DFT results

According to DFT-r2SCAN, the Au6Ca2Sb (10-10) surface (space group P-3m1) (16.5 Å film) has a mean NN distance of 2.822 Å, a vertical distance between the film's topmost and bottommost nuclei of 15.11 Å and a minimum nearest-neighbour distance of 2.663 Å.
At the DFT-r2SCAN level, the RuNb3 (001) surface (space group Cmcm) (6.8 Å film) shows a mean NN distance of 2.709 Å, a vertical distance between the film's topmost and bottommost nuclei of 4.636 Å and a minimum nearest-neighbour distance of 2.607 Å.
At the DFT-r2SCAN level, the GaIn4NAs4 (100) surface (space group I-4) (9.1 Å film) shows a mean NN distance of 2.360 Å, a vertical distance between the film's topmost and bottommost nuclei of 7.994 Å and a minimum nearest-neighbour distance of 2.165 Å.
At the DFT-HSE06 level, the SrGeTeO6 (11-20) surface (space group P312) (7.6 Å film) shows a mean NN distance of 1.899 Å, a vertical distance between the film's topmost and bottommost nuclei of 7.193 Å and a minimum nearest-neighbour distance of 1.680 Å.
At the DFT-PBEsol level, a (11-20)-oriented slab of BeK2Rb2As2 (about 8 Å thick (on the ordered crystal's own axes), with Mg for the outermost Be) shows a mean NN distance of 2.865 Å, a geometric thickness (center to center of the outermost atoms) of 6.646 Å and a shortest interatomic distance between a substituted site and the remainder of the film of 2.449 Å.
According to DFT-r2SCAN, the AgScAs2 (100) surface (space group P4/nmm) (9.6 Å film) has a mean NN distance of 2.686 Å, a vertical distance between the film's topmost and bottommost nuclei of 8.148 Å and a minimum nearest-neighbour distance of 2.565 Å.
According to DFT-r2SCAN, the Ni2Fe (001) surface (space group Cmcm) (5.2 Å film) has a mean NN distance of 2.434 Å, a vertical distance between the film's topmost and bottommost nuclei of 3.560 Å and a minimum nearest-neighbour distance of 2.409 Å.
At the DFT-r2SCAN level, the (100) surface of YMn2PN (space group Cmcm) (7.1 Å film) shows a mean NN distance of 2.078 Å, a vertical distance between the film's topmost and bottommost nuclei of 5.518 Å and a minimum nearest-neighbour distance of 1.880 Å.